[transition-state theory on r²SCAN+rVV10 with PBEsol's prefactor] single Ir adatom at an A step (with a square microfacet) of Ru(0001) (remark: this method missed its lab check on barriers; the slab's magnetism may be an artefact): terrace diffusion hop rate per path at 25 °C = 93 s⁻¹, terrace diffusion hop rate per path at 100 °C = 12000 s⁻¹, terrace diffusion hop rate per path at 250 °C = 3e+06 s⁻¹, terrace diffusion hop rate per path at 400 °C = 6.3e+07 s⁻¹
[transition-state theory on PBEsol with r²SCAN+rVV10's prefactor] homoepitaxial Cu adatom at a close-packed step of Cu(100), Ag solute atoms sitting in every other site of the step edge (remark: the same calculation in r2SCAN+rVV10 missed its lab check on barriers; the adatom is metastable, as it's lower once it enters or rearranges the surface; the added element's arrangement is assumed): terrace diffusion hop rate per path at 25 °C = 84 s⁻¹, terrace diffusion hop rate per path at 100 °C = 12000 s⁻¹, terrace diffusion hop rate per path at 250 °C = 3.2e+06 s⁻¹, terrace diffusion hop rate per path at 400 °C = 7.1e+07 s⁻¹
[transition-state theory on PBEsol] Rh/Rh(111), single adatom at a B-type step with alternating Rh and Mn edge atoms (remark: the same calculation in r2SCAN+rVV10 missed its lab check on barriers; the adatom is metastable, as it's lower once it enters or rearranges the surface; the added element's arrangement is assumed): terrace diffusion hop rate per path at 25 °C = 1.2e+09 s⁻¹, terrace diffusion hop rate per path at 100 °C = 5.4e+09 s⁻¹, terrace diffusion hop rate per path at 250 °C = 3e+10 s⁻¹, terrace diffusion hop rate per path at 400 °C = 7.9e+10 s⁻¹